Computed values

crystal, space group, case, functional, remark, result, measured
NbGa₁₂, "Im3̄, No. 204", -, PET-OMat-S (machine-learned potential), -, formation energy -0.05 eV atom⁻¹, -
LaAlH6, R-3m, -, PET-OMat-S (machine-learned potential), -, Hill-averaged shear modulus GH 26.72 GPa; Young's modulus E in the Hill approximation 70.83 GPa; elastic stiffness coefficient c11 156.7 GPa; elastic stiffness coefficient c12 36.68 GPa; elastic stiffness coefficient c13 33.59 GPa; elastic stiffness coefficient c33 100.8 GPa, -
MnCu3Al2, Cmmm, at 8 GPa, r²SCAN, -, electronic DOS in a window of about ±0.2 eV centered on the Fermi energy 0.442 states/eV per atom; spin polarization near EF -41.31 %; maximum spin magnetic moment on a single atom 3.205 μ_B, -
PdCu₂Al₃, "P4/mmm, No. 123", ε_biax = -0.8% in the (001) plane, r²SCAN, -, a 3.025 Å; c lattice constant 8.740 Å; crystallographic density Dx 6.528 g/cm^3; mean NN distance 2.578 Å; distance from aluminum to the closest atom in its first coordination shell 2.556 Å; longest Al–X distance (X = first-shell neighbor) 3.029 Å, -
Zn2STe, R3m, -, PBEsol, -, minimum optical phonon frequency ω_min at the Γ point (imaginary modes negative) 48.65 1/cm, -
K₅VO₅, "C2/c, No. 15", -, r²SCAN, -, maximum spin magnetic moment on a single atom 0.000 μ_B, -
ordered YTa₀.₇₅Nb₀.₂₅O₄, "C2, No. 5", -, PBEsol, -, volume 12.1 A^3/atom, -
TiIr₂Ni, "I4̄m2, No. 119", -, r²SCAN, -, volume 13.6 A^3/atom, -
S, "P2₁/c, No. 14", at p = 6 GPa, HSE06+D3, -, longest S–X distance (X = first-shell neighbor) 2.050 Å; volume strain εV -28.69 %, -
Nb₂In, "I4/mmm, No. 139", -, RPA@r2SCAN, -, formation energy -0.04 eV atom⁻¹, -
NaGaAsH, "P6₃mc, No. 186", -, r²SCAN, -, direction-averaged hole mass mh (harmonic mean) 0.222 m_e; median optical transition energy 4.531 eV, -
Mo3Ru3Ga2, R3m, +3% biaxial strain in the (0001) plane, optB88-vdW, -, electronic DOS in a window of about ±0.2 eV centered on the Fermi energy 0.445 states/eV per atom, -
SrB₆, "Pm3̄m, No. 221", -1.5% axial strain in the [110] direction, PET-OMat-S (machine-learned potential), -, E_strained − E_unstrained 1.683 meV per atom; uniaxial tensile stress (negative in compression) -3.412 GPa, -
Mg₄Zn₂Se₅Te, "P3m1, No. 156", -, BEEF-vdW, -, calculated minimum direct energy gap 0.914 eV, -
Zr₆CrSb₂, "P6̄2m, No. 189", -, optB86b-vdW, -, electronic DOS in a window of about ±0.2 eV centered on the Fermi energy 0.936 states/eV per atom, -
Ni₃Pt₂Ag, "Cm, No. 8", -, GAM, -, net spin moment 0.45 μB per atom, -
C12H8AuN5O3, C2, "+1.5% biaxial strain in the (001) plane, other dimensions held", r2SCAN+D3(BJ), -, calculated energy band gap 1.50 eV, -
CuInSn6, R-3, -1.2% uniaxial strain along [1-100], r2SCAN+SOC, -, calculated energy band gap 0.00 eV, -
TaFeGa₅, "P4/mmm, No. 123", ε_biax = -0.75% in the (001) plane, LDA, "doubtful: the k-mesh, or the interpolation on it, may be too coarse", electronic DOS in a window of about ±0.2 eV centered on the Fermi energy 0.477 states/eV per atom, -
LiAgGe2, P-6m2, -, PBEsol, -, volume 32.0 A^3/atom, -
CH₄Bi₂O, "P4̄2₁m, No. 113", at p = 3 GPa, rVV10, -, electronic DOS in a window of about ±0.4 eV centered on the Fermi energy 0.190 states/eV per atom, -
FeCoMn₄, "P2₁/m, No. 11", -, r²SCAN, doubtful, volume 13.2 A^3/atom, -
Na₂ThP₂, "P3̄m1, No. 164", -, r²SCAN, -, Hill-averaged shear modulus GH 33.20 GPa; Young's modulus E in the Hill approximation 81.95 GPa; elastic stiffness coefficient c11 112.7 GPa; elastic stiffness coefficient c12 33.52 GPa; elastic stiffness coefficient c13 29.56 GPa, -
ordered Mo₀.₅W₀.₅O₃, "P4mm, No. 99", -, PBEsol, -, volume 13.9 A^3/atom, -
PuIn₂, "Fd3̄m, No. 227", -, LDA, -, minimum optical phonon frequency ω_min at the Γ point (imaginary modes negative) 39.90 1/cm, -
rock-salt InSb, Fm-3m, -, r²SCAN, -, a 6.085 Å; crystallographic density Dx 6.976 g/cm^3; mean NN distance 3.042 Å, "InSb (cubic, F-43m): density = 5.78 g/cm³"
Co2TiSi2, I4/mmm, -, r²SCAN, -, crystallographic density Dx 5.865 g/cm^3; mean NN distance 2.321 Å; a 3.628 Å; c lattice constant 9.545 Å; ⟨d⟩ from the Ti site to its 16 NNs 2.903 Å, -
ordered TiS₀.₈Se₁.₂, "Cm, No. 8", "Cm ordering, 47% unlike pairs", vdW-DF-C09, -, electronic DOS in a window of about ±0.4 eV centered on the Fermi energy 0.322 states/eV per atom, -
WCrNi₆, "Pmm2, No. 25", -2% axial strain in the [010] direction, PBEsol, -, net spin moment 0.00 μB per atom, -
KAuSe₂O₈, "P1̄, No. 2", -, PBEsol, -, K0 11 GPa, -
Ta4CdC3, P63/mmc, -, r²SCAN, -, crystallographic density Dx 13.58 g/cm^3; mean NN distance 2.298 Å; a 3.136 Å; c lattice constant 25.06 Å; mean distance between the Ta site and its first-shell neighbors 2.211 Å, -
SnZnS2, P63mc, on the lattice of SnZnSe2, vdW-DF-cx, -, CBM effective mass 0.46 m_e, -